Simulation summary

Mg3TeSe2 in Cc, Te vacancy | DD-RSH-CAM | transition level ε(2+/0) measured from the VBM: 2.39 eV | transition level ε(2+/0) measured down from the CBM: 1.65 eV | acceptor ionization energy (0/-): 3.63 eV | transition level ε(0/-) measured down from the CBM: 0.41 eV
strontium selenite in P21/m, no. 11, Sr interstitial | r²SCAN with HSE06 band edges (remark: further charges may be stable) | transition level ε(2+/0) measured from the VBM: 3.08 eV | transition level ε(2+/0) measured down from the CBM: 2.07 eV